Simulation summary

At the LDA level, polar orthorhombic ZrO$_2$ with Si substituting for 6.25% of the cations ((111) film at +1% biaxial strain, one quasi-random Zr30Si2O64 cell, uniform polarization reversal through the tetragonal structure) (remark: not checked against measurements; the polar phase is strongly distorted) shows a polarisation switching barrier of 21.5 meV per formula unit, a total energy change on polarization reversal with the dopant configuration frozen of 16.8 meV per formula unit and a spontaneous polarisation along c, taken as half the switched charge of 44.8 μC/cm².

According to r2SCAN, vacancy-compensated Ba-doped Pca2₁ HfO$_2$, Ba on 3.12% of cation sites and vacancies on 1.56% of O sites ((111) film at +1% biaxial strain, one quasi-random Hf31BaO63 cell, uniform polarization reversal with the polar and spacer layers swapping roles) (remark: not checked against measurements) has a polarisation switching barrier of 58.5 meV per formula unit, a total energy change on polarization reversal with the dopant configuration frozen of 22.2 meV per formula unit and a spontaneous polarisation along c, taken as half the switched charge of 45.3 μC/cm².

At the HSE06 on r²SCAN+rVV10 geometries level, vacancy-compensated Sr-doped Pca2₁ ZrO$_2$, Sr on 3.12% of cation sites and vacancies on 1.56% of O sites ((111) film at +3% biaxial strain, one quasi-random Zr31SrO63 cell, uniform polarization reversal with the polar and spacer layers swapping roles) (remark: not checked against measurements) shows a polarisation switching barrier of 14.5 meV per formula unit.

At the HSE06 on r²SCAN+rVV10 geometries level, wurtzite GaN with Sc on 16.7% of the cation sites ((0001) film at +2% biaxial strain, one quasi-random Ga40Sc8N48 cell, uniform polarization reversal through the layered hexagonal structure) (remark: not checked against measurements) shows a polarisation switching barrier of 355.8 meV per formula unit.

At the PBEsol level, polar orthorhombic HfO$_2$ (space group Pca2₁) ((001) film at +1% biaxial strain, uniform polarization reversal through the tetragonal structure) (remark: not checked against measurements) shows a polarisation switching barrier of 82.4 meV per formula unit and a spontaneous polarisation along c, taken as half the switched charge of 51.1 μC/cm².

According to LDA, polar orthorhombic (Pca21) HfO2 with Al on 6.25% of the cation sites and compensating vacancies on 1.56% of the O sites ((111) film at 0% biaxial strain, one quasi-random Hf30Al2O63 cell, uniform polarization reversal through the tetragonal structure) (remark: not checked against measurements; the tetragonal structure is distorted) has a polarisation switching barrier of 56.6 meV per formula unit, a total energy change on polarization reversal with the dopant configuration frozen of 37.4 meV per formula unit and a spontaneous polarisation along c, taken as half the switched charge of 48.3 μC/cm².

At the HSE06 on r²SCAN+rVV10 geometries level, wurtzite GaN with In on 4.17% of the cation sites (stress-free, one quasi-random Ga46In2N48 cell, lowest unconstrained path found for polarization reversal in 48 formula units) (remark: not checked against measurements) shows a polarisation switching barrier of 108.5 meV per formula unit.

According to r2SCAN, polar orthorhombic (Pca2_1) HfO$_2$, Al on 6.25% of cation sites, compensating O vacancies on 1.56% of O sites, uncompensated O vacancies on 1.56% of O sites (stress-free, one quasi-random Hf30Al2O62 cell, uniform polarization reversal with oxygen crossing the cation planes, through Pbcm) (remark: not checked against measurements) has a polarisation switching barrier of 171.8 meV per formula unit, a total energy change on polarization reversal with the dopant configuration frozen of 34.3 meV per formula unit and a spontaneous polarisation along c, taken as half the switched charge of 72.9 μC/cm².

At the LDA level, wurtzite GaN containing 8.33 at.% gadolinium relative to total cations ((0001) film at +1% biaxial strain, one quasi-random Ga44Gd4N48 cell, uniform polarization reversal through the layered hexagonal structure) (remark: not checked against measurements) shows a polarisation switching barrier of 463.6 meV per formula unit and a total energy change on polarization reversal with the dopant configuration frozen of 0.4 meV per formula unit.

According to r2SCAN, polar Pca2₁ ZrO$_2$ with cation-site fractions of 6.25% Y and 6.25% Ta ((001) film at +2% biaxial strain, one quasi-random Zr28Y2Ta2O64 cell, uniform polarization reversal with the polar and spacer layers swapping roles) (remark: not checked against measurements) has a polarisation switching barrier of 5.5 meV per formula unit, a total energy change on polarization reversal with the dopant configuration frozen of -2.0 meV per formula unit and a spontaneous polarisation along c, taken as half the switched charge of 41.1 μC/cm².

At the HSE06 on r²SCAN+rVV10 geometries level, wurtzite GaN co-doped with Zn (4.17% of cation sites) and Si (4.17% of cation sites) (stress-free, one quasi-random Ga44Zn2Si2N48 cell, lowest unconstrained path found for polarization reversal in 48 formula units) (remark: not checked against measurements) shows a polarisation switching barrier of 111.2 meV per formula unit.

At the HSE06 on r²SCAN+rVV10 geometries level, polar Pca2₁ HfO$_2$ with cation-site fractions of 3.12% Sc and 3.12% Nb (stress-free, one quasi-random Hf30ScNbO64 cell, uniform polarization reversal with the polar and spacer layers swapping roles) (remark: not checked against measurements; may be too low, as this method's own top may lie elsewhere; another path to the same state is lower) shows a polarisation switching barrier of 41.6 meV per formula unit.

According to PBEsol, Y–Ge co-doped polar o-phase ZrO$_2$ (Pca2_1) with Y on 6.25% and Ge on 3.12% of cation sites, compensated by vacancies on 1.56% of O sites (stress-free, one quasi-random Zr29Y2GeO63 cell, uniform polarization reversal through the tetragonal structure) (remark: not checked against measurements) has a polarisation switching barrier of 31.1 meV per formula unit, a total energy change on polarization reversal with the dopant configuration frozen of 23.8 meV per formula unit and a spontaneous polarisation along c, taken as half the switched charge of 45.4 μC/cm².

According to r2SCAN, wurtzite Al0.75Sc0.25N with Zr on 6.25% of the cation sites and compensating vacancies on 2.08% of the cation sites (stress-free, one quasi-random Al32Sc12Zr3N48 cell, uniform polarization reversal through the layered hexagonal structure) (remark: not checked against measurements) has a polarisation switching barrier of 96.7 meV per formula unit, a total energy change on polarization reversal with the dopant configuration frozen of 9.2 meV per formula unit and a spontaneous polarisation along c, taken as half the switched charge of 102.4 μC/cm².

According to r2SCAN, wurtzite Al0.75Sc0.25N with Y on 16.7% of the cation sites ((0001) film at +3% biaxial strain, one quasi-random Al28Sc12Y8N48 cell, lowest unconstrained path found for polarization reversal in 48 formula units) (remark: not checked against measurements) has a polarisation switching barrier of 32.0 meV per formula unit.

At the LDA level, Gd–Ti co-doped polar o-phase Hf$_{0.5}$Zr$_{0.5}$O$_2$ (Pca2_1) with Gd on 6.25% and Ti on 3.12% of cation sites, compensated by vacancies on 1.56% of O sites (stress-free, one quasi-random Zr15Hf14Gd2TiO63 cell, uniform polarization reversal with the polar and spacer layers swapping roles) (remark: not checked against measurements) shows a polarisation switching barrier of 26.4 meV per formula unit, a total energy change on polarization reversal with the dopant configuration frozen of 10.2 meV per formula unit and a spontaneous polarisation along c, taken as half the switched charge of 50.2 μC/cm².

According to HSE06 on r²SCAN+rVV10 geometries, wurtzite GaN containing 16.7 at.% boron relative to total cations ((0001) film at +2% biaxial strain, one quasi-random Ga40B8N48 cell, lowest unconstrained path found for polarization reversal in 48 formula units) (remark: not checked against measurements) has a polarisation switching barrier of 97.0 meV per formula unit.

According to r²SCAN+rVV10, O-deficient orthorhombic Pca2_1 HfO$_2$ with uncompensated vacancies on 3.12% of the O sites (stress-free, Hf32O62 cell, lowest unconstrained path found for polarization reversal in 32 formula units) (remark: not checked against measurements; may be too low; a path that begins at a vacancy wasn't tried) has a polarisation switching barrier of 60.3 meV per formula unit.

At the r2SCAN level, wurtzite Al0.67Sc0.33N with Y on 8.33% of the cation sites ((0001) film at 0% biaxial strain, one quasi-random Al28Sc16Y4N48 cell, lowest unconstrained path found for polarization reversal in 48 formula units) (remark: not checked against measurements) shows a polarisation switching barrier of 65.4 meV per formula unit.

According to r2SCAN, polar Pca2₁ HfO$_2$ with cation-site fractions of 3.12% Al and 3.12% Nb (stress-free, one quasi-random Hf30AlNbO64 cell, uniform polarization reversal through the tetragonal structure) (remark: not checked against measurements; the tetragonal structure is distorted) has a polarisation switching barrier of 59.6 meV per formula unit, a total energy change on polarization reversal with the dopant configuration frozen of -0.9 meV per formula unit and a spontaneous polarisation along c, taken as half the switched charge of 49.6 μC/cm².

According to r2SCAN, vacancy-compensated Y-doped Pca2₁ Hf$_{0.5}$Zr$_{0.5}$O$_2$, Y on 6.25% of cation sites and vacancies on 1.56% of O sites ((001) film at -1% biaxial strain, one quasi-random Hf15Zr15Y2O63 cell, lowest unconstrained path found for polarization reversal in 32 formula units) (remark: not checked against measurements) has a polarisation switching barrier of 31.5 meV per formula unit.

At the r2SCAN level, wurtzite-structure Al$_{0.67}$Sc$_{0.33}$N with 12.5% cation-site occupancy by silicon and 4.17% charge-compensating metal-site vacancies (stress-free, one quasi-random Al24Sc16Si6N48 cell, lowest unconstrained path found for polarization reversal in 48 formula units) (remark: not checked against measurements) shows a polarisation switching barrier of 42.3 meV per formula unit.

According to HSE06 on r²SCAN+rVV10 geometries, layer-ordered wurtzite AlN with Sc on 25% of cation sites, filling one basal plane after the next adjacent one (stress-free, Al36Sc12N48 cell, uniform polarization reversal through the layered hexagonal structure) (remark: not checked against measurements) has a polarisation switching barrier of 146.2 meV per formula unit.

According to HSE06 on r²SCAN+rVV10 geometries, wurtzite Zn0.67Mg0.33O with Sn on 2.08% of the cation sites and compensating vacancies on 2.08% of the cation sites (stress-free, one quasi-random Zn30Mg16SnO48 cell, uniform polarization reversal through the layered hexagonal structure) (remark: not checked against measurements) has a polarisation switching barrier of 35.3 meV per formula unit.